Simulation summary

Within RPBE, Cu_4 on O-terminated TiN(111), O filling every site of the next N layer (most stable configuration found, no reaction with the surface) (remark: the same calculation in r2SCAN+rVV10 missed its lab check; an idealized termination) is found to have an island binding energy per atom with respect to well-separated adatoms (> 0 if bound) of 0.78 eV, an adatom detachment energy (one atom, final state an isolated adatom) of 0.89 eV, an energy per atom relative to the bulk metal of 1.18 eV, an Eb/n relative to isolated gas-phase atoms (positive = bound) of 1.86 eV and a binding energy relative to separate adsorbed clusters of 2 and 2 atoms (positive if bound) of 2.01 eV.
Within r2SCAN+rVV10, Ti_6 cluster on α-cristobalite SiO2(101) functionalized with F at 4.9 per nm² (most stable configuration found, no reaction with the surface) (remark: this method missed its lab check; an atom lies within the surface; rests on an intact structure that is metastable against reacting with the surface) is found to have an island binding energy per atom with respect to well-separated adatoms (> 0 if bound) of 2.65 eV, an adatom detachment energy (one atom, final state an isolated adatom) of 3.78 eV, an energy per atom relative to the bulk metal of 1.98 eV, an Eb/n relative to isolated gas-phase atoms (positive = bound) of 2.90 eV, a binding energy relative to separate adsorbed clusters of 4 and 2 atoms (positive if bound) of 3.46 eV and a binding energy relative to separate adsorbed clusters of 3 and 3 atoms (positive if bound) of 4.34 eV.
Cu6 supported on H-capped Si(111), with a single H atom per top-layer Si atom (most stable configuration found, no reaction with the surface) was studied in DFT (PBEsol) (remark: the same calculation in r2SCAN+rVV10 missed its lab check; an atom lies within the surface; includes the cost of raising sunken adatoms to the surface; a larger cell may hold a lower, longer shape; rests on an intact structure that is metastable against reacting with the surface), where its island binding energy per atom with respect to well-separated adatoms (> 0 if bound) equals 0.28 eV and its adatom detachment energy (one atom, final state an isolated adatom) equals 1.01 eV.